Formula, Method, Remark, Thermodynamic threshold energy at 0 K [eV]
gas-phase ion-pair formation e⁻ + YCl2(SMe) → YCl2⁺ + SMe⁻ + e⁻, B2GP-PLYP-D3(BJ)//ωB97X-D3(BJ), not checked against measurements, 8.62
gas-phase ion-pair formation e⁻ + SbH2(tBu) → SbH2⁻ + tBu⁺ + e⁻, CCSD(T)//ωB97X-D3(BJ), not checked against measurements, 7.56